DFT results

* oxygen interstitial (O_i) in a-In-Ga-Zn-O with In:Ga:Zn = 3:2:1, at a site where it rests at charge 0 as a peroxide ion, with O bonded to In at 2.11 Å, In at 2.34 Å, In at 2.56 Å, and O bonded to In at 2.17 Å, In at 2.26 Å, In at 2.31 Å: HISS (remark: a learned potential made the glass; not checked against measurements, and a related check on crystals missed; a single hole may be bound too weakly; one site in one model; includes a lasting rearrangement of the glass) transition level ε(−/0) measured down from the CBM 0.89 eV, transition level ε(2−/−) measured down from the CBM 1.88 eV, transition level ε(−/0) measured from the VBM 2.55 eV, transition level ε(2−/−) measured from the VBM 1.56 eV
* N$_2$H$_4$* on Pt(111): optB88-vdW//rev-vdW-DF2 (remark: the same calculation in rev-vdW-DF2 missed its lab check) adsorption energy ΔE$_{ads}$ (exothermic negative) -1.52 eV, formation energy referenced to gas-phase NH$_3$ and H$_2$ 0.37 eV
* Al(CH3)2Cl adsorbed on Rh(211): rev-vdW-DF2 (remark: this method missed its lab check; some starts fell apart, so it may be short-lived) adsorption energy ΔE$_{ads}$ (exothermic negative) -2.49 eV, formation energy taking Al(s), CH$_4$(g), HCl(g) and H$_2$(g) as the reference states -2.35 eV
* AsH$_3$ adsorption complex on clean W(110), coverage 0.88 per nm², intact: RPBE (remark: at best metastable, as a reacted form is lower in r2SCAN+rVV10) shortest As-W bond length between adsorbate and surface 2.64 Å